| Formula | System | Functional | Remark | Result |
|---|---|---|---|---|
| RuO4 adsorbed on bare Cu2O(111) | coverage 0.81 per nm², intact | r2SCAN+rVV10 | not checked against measurements; partly dissociated, with a bond stretched by over 18%; a bond of the surface opens | adsorption energy (negative if bound) -2.55 eV |
| CH3N(CH)CH(a) → CH3NCH(a) + CH(a) on the iridium (111) surface | - | RPBE//rev-vdW-DF2 | not checked against measurements | reaction energy (each species adsorbed separately) -0.48 eV |